We ran r²SCAN+rVV10 on the reaction Zr* + F* + HCOOH(g) → Zr(HCOO)* + HF(g) at a top Zr atom (originally bonded to 6 F; already out on the surface, 6.4 Å from its lattice site) on surface-fluorinated monoclinic ZrO2(-111) (F coverage: 18.0 atoms/nm²) (on a reconstructed surface, cell area 1.33 nm²) (remark: not checked against measurements; includes a rearrangement of the surface; the surface has many rebuilt forms, and lower ones may exist; the surface is metastable, as it has a lower form) and found that its ligand uptake energy (negative = exothermic) is -0.46 eV.